Computed values

formula; symmetry; method; result; experiment
PtGaI₇; #8; r²SCAN+D4; "density 5.31 g/cm3; energy above the lowest-energy combination of other phases 122 meV atom⁻¹"; -
KMgAlH₆; #139; DFT-PBEsol; density 1.53 g/cm3; -
NiTcO₃; #146; r²SCAN+U; density 6.50 g/cm3; -
Cs₂HgGePo₄; #121; r²SCAN+rVV10; "density 7.13 g/cm3; energy above the lowest-energy combination of other phases 25 meV atom⁻¹; crystal binding energy relative to isolated atoms 2.52 eV per atom"; -
Zn₄MnN₄F; #82; r²SCAN+rVV10; "density 5.61 g/cm3; energy above the lowest-energy combination of other phases -5 meV atom⁻¹; crystal binding energy relative to isolated atoms 3.60 eV per atom"; -
LaCrO₃; #148; DFT-PBE; "density 5.91 g/cm3; energy above the lowest-energy combination of other phases 231 meV atom⁻¹; crystal binding energy relative to isolated atoms 6.09 eV per atom"; LaCrO3 (perovskite, Pnma): density = 6.773 g/cm³ (from unit-cell volume)
NaSbO₃; #12; optB86b-vdW; density 4.62 g/cm3; NaSbO3 (R-3): density = 4.8 g/cm³ (powder, commercial grade, about 95% pure)
NaHfVSe₄; #8; r²SCAN+rVV10; "density 5.53 g/cm3; energy above the lowest-energy combination of other phases 32 meV atom⁻¹; crystal binding energy relative to isolated atoms 4.68 eV per atom"; -
NaBe₄SbO₇; #216; DFT-r2SCAN; "density 4.29 g/cm3; energy above the lowest-energy combination of other phases -23 meV atom⁻¹; crystal binding energy relative to isolated atoms 5.52 eV per atom"; NaBe4SbO7 (swedenborgite, P63mc): density = 4.285 g/cm³ (natural crystal, minor Ca, Mg, P)
TaReO₆; #12; r²SCAN+rVV10; "density 6.76 g/cm3; energy above the lowest-energy combination of other phases 64 meV atom⁻¹; crystal binding energy relative to isolated atoms 6.41 eV per atom"; -
ZnHf(BO3)2; P-31c; DFT-PBE; "density 5.89 g/cm3; crystal binding energy relative to isolated atoms 6.37 eV per atom"; -
BaPtCl₄; #131; DFT-r2SCAN; "density 4.09 g/cm3; crystal binding energy relative to isolated atoms 3.89 eV per atom"; -
CaB₂O₄; #40; DFT-r2SCAN; "density 3.31 g/cm3; crystal binding energy relative to isolated atoms 6.53 eV per atom"; CaB2O4 (calciborite, Pccn): density = 2.878 g/cm³
alpha-LiPrW₂O₈; -; DFT-HSE06; "density 6.73 g/cm3; energy above the lowest-energy combination of other phases 1 meV atom⁻¹"; -
KAgIn₂Te₄; #82; r²SCAN+rVV10; "density 5.22 g/cm3; energy above the lowest-energy combination of other phases 111 meV atom⁻¹; crystal binding energy relative to isolated atoms 2.92 eV per atom"; -
PNH₅Cl; #31; r²SCAN+D4; "density 1.42 g/cm3; energy above the lowest-energy combination of other phases 123 meV atom⁻¹"; -